Calculated properties

Calculations on V_O + F near the interface of a-ZrO2 on a-Al2O3 (5.2 Å from interface 1 on the amorphous Al2O3 side) with HSE06 (remark: one site in one model; a nearby site is lower; a lower state of another sort isn't counted; not checked against measurements) yield a binding energy (positive if bound) relative to interstitial F 5.5 Å into the amorphous Al2O3 (Fermi level at the CBM of amorphous ZrO2) of -1.09 eV. Calculations on a Lu–F defect pair (Lu_Hf–F_i) in baddeleyite-type hafnium dioxide (charge state -2) with r²SCAN yield a Bader charge of O (one atom 1.9 Å from the defect's centre) of -1.29 e, a Bader charge of O (one atom 2.0 Å from the defect's centre) of -1.29 e, a Bader charge of O (one atom 2.5 Å from the defect's centre) of -1.38 e, a Bader charge of O (one atom 2.7 Å from the defect's centre) of -1.31 e, a Bader charge of Hf (one atom 2.8 Å from the defect's centre) of 2.66 e and a Bader charge of O (one atom 3.0 Å from the defect's centre, the lower in value of 2 sorts there) of -1.37 e. Calculations on an O atom (bonded to 4 Zn; to 5 Zn without the defect; 2.60 Å from the defect) at an O vacancy holding one H (charge +1; as H on metal; the missing O was bonded to 1 Ga and 2 Zn; nearest metals Zn at 1.7 Å, Zn at 1.9 Å, Ga at 2.4 Å, Zn at 2.8 Å and Zn at 2.8 Å) in non-crystalline Ga-Zn oxide of metal composition Ga:Zn = 1:5 with LAK on r2SCAN geometries (remark: such values missed their lab check; a learned potential made the glass) yield a quadrupole coupling C_Q of ¹⁷O of -2.03 MHz. Calculations on thermal ALD of Mo2N on Mo/N-terminated β-Mo2N(001) from MoO2Br2, then NH3, then H2 (doses: 10 Pa for 2 s then 100 Pa for 10 s then 100 Pa for 10 s, with 5 s purges) with a mean-field microkinetic model on rev-vdW-DF2 (worse than guessing on published processes) (remark: this model missed its lab check; the model lacks some of a nitride's states, so a lack of growth may be false; saturation is unsure, as dense layers rebuild the surface; no growth of Mo2N; that may be false, as this functional puts deposition too far uphill; the cycles swing, perhaps falsely, and their mean is taken) yield a net Mo growth per cycle (300 °C) of 0.090 atoms/nm² and a net N growth per cycle (300 °C) of 0.088 atoms/nm². With rev-vdW-DF2, we obtain for the splitting of surface-bound PF3 into surface-bound PF2 and one fluorine adatom on the molybdenum/silicon-terminated (110) face of tetragonal MoSi2 (remark: not checked against measurements) a reaction energy (each species adsorbed separately) of 0.25 eV. Calculations on the reaction Zr(N(CH3)2)3* → Zr(N(CH3)2)2* + N(CH3)2* on Al-terminated D023-ZrAl3(110) with harmonic transition-state theory on r2SCAN+rVV10//rev-vdW-DF2 (remark: the same calculation in rev-vdW-DF2 missed its lab check on barriers) yield a log10 of the forward rate constant in s⁻¹ (200 °C) of 1.1, a log10 of the forward rate constant in s⁻¹ (300 °C) of 3.1, a log10 of the forward rate constant in s⁻¹ (400 °C) of 4.5 and a log10 of the backward rate constant in s⁻¹ (300 °C, per site at unit coverages) of -1.7. Calculations on interstitial H near the Al2O3/Ge(001) interface (5.8 Å into the amorphous Al2O3 from interface 2, the lower (001) face of Ge against Al2O3, bonded to 1 O at charge +1, bonded to 2 Al at charge -1, Fermi level at the VBM of Ge, against H2 molecules) with HSE06 (remark: one site in one model; includes a wider rearrangement of the stack; not checked against measurements) yield a formation energy (charge +1) of -1.21 eV. Calculations on Y-doped antipolar orthorhombic Pbca HfO2 with 6.25% Y on the cation sites and 1.56% charge-compensating O vacancies on the O sites (epitaxially strained to the (111) plane of the polar phase at +1% biaxial strain, in its own lowest-energy orientation, single Hf30Y2O63 SQS) with r2SCAN+rVV10 yield a volume per cation site of 33.78 Å³ and a mean in-plane stress (positive if tensile) of 4.3 GPa.